Crystal & Space group & Method & Result \\
\hline
W2NI8 & P-1 & r2SCAN+U+rVV10 & average QTAIM atomic volume of W 15.1 Å3; average QTAIM atomic volume of N 14.7 Å3; average QTAIM atomic volume of I 41.6 Å3 \\
Mg2Cr3TiS8 & #166 & DFT (r2SCAN) & formation enthalpy -1.32 eV per atom \\
Li2Pd3O4 & Immm & hybrid DFT (HSE06) & calculated min. direct gap 2.04 eV; bandgap calculated with spin–orbit coupling (SOC) 1.86 eV \\
CuFe5(PO4)6 & #146 & r2SCAN+U & copper 3d occupation number per atom 8.9; barycentre of the filled part of the Cu 3d band referenced to the valence band edge E_v -4.84 eV; iron 3d occupation number per atom 5.6; barycentre of the filled part of the Fe 3d band referenced to the valence band edge E_v -5.96 eV; phosphorus 3p occupation number per atom 1.0; barycentre of the filled part of the P 3p band referenced to the valence band edge E_v -5.13 eV \\